Computed values

According to DFT (r2SCAN), Sn2Rh4Sc (space group R-3m, rhombohedral) has a colour parameter L* of 74, a CIE a* of 4, a CIE 1976 b* coordinate of 3 and a chroma C* of 5. According to r²SCAN+rVV10, C10H10N4 (space group P21212) has an n-type DOS effective mass of 6.8 m₀, an effective density of states in the conduction band at 300 K of 4.5e+20 per cm³, an energy separation to the next conduction band of 0.00 eV, a hole effective mass of 1.9 m₀, a hole DOS mass mdh of 2.6 m₀ and a valence band effective density of states Nv at 300 K of 1e+20 per cm³. According to DFT (r2SCAN), Zn4Pt3Mn (space group I4/mmm, tetragonal) has a V/N of 14.2 Å^3/atom. At the DFT (r2SCAN) level, ScMnZnS4 (space group Imma, orthorhombic) shows an abs(CQ) for Mn of 12.8 MHz, a highest Mn NQR frequency of 3.81 MHz, a Vzz at the Sc nucleus of 0.63 ×10²¹ V/m², a η of the EFG at Sc of 0.96, an abs(CQ) for Sc of 3.35 MHz and a highest Sc NQR frequency of 0.646 MHz. At the r²SCAN+U+rVV10 shifted to the HSE06 gap level, Co4(C2O4)(PO4)2·2H2O (space group P2_1/c, monoclinic) shows an energy at which direct absorption first reaches 1 per micrometre of 4.38 eV, a computed absorption threshold measured from the band-gap energy of 0.12 eV, an energy at which direct absorption first reaches 10 per micrometre of 5.66 eV, a direct absorption coefficient at 589 nm of 0.00 per μm and a theoretical maximum power conversion efficiency of a 0.5 μm thick solar cell from direct absorption of 0.0 %. According to r²SCAN+rVV10 shifted to the HSE06 gap, AlYSe3 (space group Pm, monoclinic) has a refractive index in the long-wavelength limit of 2.39, an electronic contribution to the dielectric constant of 5.72, a 589 nm refractive index of 2.57, a zero-frequency electronic birefringence Δn(0) of 0.172, an optical birefringence at 589 nm of 0.287 and an energy at which direct absorption first reaches 1 per micrometre of 2.49 eV. At the DFT (r2SCAN) level, Sn3ZnNi4La2 (space group P-4m2, tetragonal) shows a La 5d partial density of states at the Fermi level per eV per La atom of 0.82, a La 4f partial density of states at the Fermi level per eV per La atom of 0.082, a Ni 3d partial density of states at the Fermi level per eV per Ni atom of 0.66, a Zn 3d partial density of states at the Fermi level per eV per Zn atom of 0.011, a Sn 5s partial density of states at the Fermi level per eV per Sn atom of 0.035 and a Sn 5p partial density of states at the Fermi level per eV per Sn atom of 0.49. At the r²SCAN+rVV10 level, ordered LaAs0.25P0.75 (space group Cmmm, orthorhombic) shows an occupied As 4p band centre relative to EF of -1.46 eV, a n(P 3p) per atom summed over filled states of 4.0 and an occupied P 3p band centre relative to EF of -1.53 eV. At the r²SCAN+rVV10 level, C8H16O4 (space group I4, tetragonal) shows an average C Bader charge of 0.49 e, an average H Bader charge of 0.04 e and an average O Bader charge of -1.14 e. At the DFT (r2SCAN) level, PtFe3Nb2 (space group P6_3/mmc, hexagonal) shows an energy width ΔE of the hyperbolic window of 0.00 eV and an average interband dielectric loss factor ε″ over the 800–2500 nm band of 63. At the DFT (r2SCAN) level, Sc2RuCu (space group P4/mmm) shows a heat of formation of -0.49 eV/atom. At the DFT (r2SCAN) level, ZnAlBS4 (space group I-4) shows a single-crystal elastic constant C11 of 105 GPa, a single-crystal elastic constant C12 of 36.3 GPa, a single-crystal elastic constant C13 of 60.2 GPa, a single-crystal elastic constant C33 of 98.0 GPa, a single-crystal elastic constant C44 of 55.0 GPa and a single-crystal elastic constant C66 of 40.6 GPa. At the DFT (r2SCAN) level, Hf3Zr (space group P63/mmc) shows a ⟨V_Bader⟩(Hf) of 23.6 Å³ and a ⟨V_Bader⟩(Zr) of 19.8 Å³. According to DFT (r2SCAN), BiGd3O3 (space group C2/m, monoclinic) has a net magnetic moment μ of 0.00 Bohr magnetons per atom. At the r²SCAN+rVV10 level, Sr3Pd4Bi2 (space group C2/m) shows a density of states at the Fermi level of 0.20 per eV per atom. At the r²SCAN+rVV10 level, HfKPS5 (space group C2/m, monoclinic) shows an effective mass of holes in the b direction of 2.0 m₀, an effective mass of holes at 10° to the c-axis of 4.6 m₀ and an effective hole mass along a direction tilted 10° from the normal to the b–c plane of 8.1 m₀. At the r²SCAN+U level, Mn2VF6 (space group P42/mnm) shows a G of 30.0 GPa, a modulus of elasticity of 81.8 GPa, a Poisson's ratio of 0.36, a density ρ of 3.91 g/cm3, a bulk modulus B of 96.2 GPa and a universal anisotropy factor AU of 3.1. According to DFT (r2SCAN), Rh4Sr3As4 (space group I-43m, cubic) has a Sr 4d partial density of states at the Fermi level per eV per Sr atom of 0.41, a Rh 4d partial density of states at the Fermi level per eV per Rh atom of 1.23, an As 4s partial density of states at the Fermi level per eV per As atom of 0.036 and an As 4p partial density of states at the Fermi level per eV per As atom of 0.63. According to DFT (r2SCAN), Na14Al4O13 (space group P21/c) has a computed bandgap energy of 3.19 eV. According to DFT (r2SCAN), TaBiRa2O6 (space group R-3, rhombohedral) has an E_hull of 0.0 meV per atom, a cohesive energy of the solid of 5.73 eV/atom, a density ρ of 9.54 g/cm3 and a SOC-corrected formation energy of -2.657 eV/atom. At the DFT (r2SCAN) level, Au2PtMg3La3 (space group P-62m, hexagonal) shows a G of 19.8 GPa, a modulus of elasticity of 53.9 GPa, a Poisson's ratio of 0.36, a density ρ of 8.01 g/cm3, a bulk modulus B of 64.9 GPa and a universal anisotropy factor AU of 0.67. At the r²SCAN+U level, Ti2Mn6Ca7SrO20 (space group P1, triclinic) shows a density of states at the Fermi level of 0.043 per eV per atom. According to DFT (r2SCAN), CuLaO3 (space group P2_1/c, monoclinic) has a n(O 2p) per atom summed over filled states of 4.8 and an occupied O 2p band center relative to the valence band maximum of -2.34 eV. At the r²SCAN + SOC level, CuKCl2 (space group R-3m, rhombohedral) shows a VB spin splitting of 0.00 meV, a linear-in-k valence-band spin-splitting parameter of 0.00 eV Å, a conduction band spin-splitting energy of 0.00 meV and a CB spin-splitting coefficient α of 0.00 eV Å. At the DFT (r2SCAN) level, AlAuV4C2 (space group P-6m2, hexagonal) shows a heat of formation of -0.52 eV/atom. According to r²SCAN+rVV10, BiAu2BaSb (space group P2_1/m, monoclinic) has a shortest Au–Sb distance of 2.78 angstrom, a shortest Au–Bi distance of 2.84 angstrom and a shortest Ba–Au distance of 3.37 angstrom. According to DFT (r2SCAN), GaCo2Mn2Ge (space group Pmc2_1, orthorhombic) has a n(Ga 4p) per atom summed over filled states of 2.7, an occupied Ga 4p band centre relative to EF of -3.68 eV, a n(Ge 4s) per atom summed over filled states of 1.5, an occupied Ge 4s band centre relative to EF of -9.80 eV, a n(Ge 4p) per atom summed over filled states of 3.2 and an occupied Ge 4p band centre relative to EF of -4.30 eV. According to r²SCAN+U, Li3MnHP2O8 (space group P2_1, monoclinic) has an average spin moment per Mn atom including induced moments of 5 μB. According to r²SCAN+rVV10, Ba2GeO2Te2 (space group P2_1/m, monoclinic) has a n(Ba 5p) per atom summed over filled states of 5.9, an occupied Ba 5p band center relative to the valence band maximum of -12.73 eV, a n(Ge 4s) per atom summed over filled states of 0.9, an occupied Ge 4s band center relative to the valence band maximum of -8.28 eV, a n(Ge 4p) per atom summed over filled states of 1.7 and an occupied Ge 4p band center relative to the valence band maximum of -4.93 eV. According to r²SCAN+U, NiMnO3H (space group Cmc2_1, orthorhombic) has an energy offset ΔE to the next same-spin valence band of 0.00 eV. At the DFT (r2SCAN) level, SnHgBa (space group P6_3/mmc, hexagonal) shows a R at λ = 450 nm of 40 %, a R at λ = 550 nm of 44 %, a R at λ = 633 nm of 54 % and a R at λ = 650 nm of 54 %. At the DFT (r2SCAN) level, Ir3Rh (space group I4/mmm, tetragonal) shows an imaginary part of the interband dielectric function at 3 eV of 17 and an imaginary part of the interband dielectric function at 5 eV of 4.7.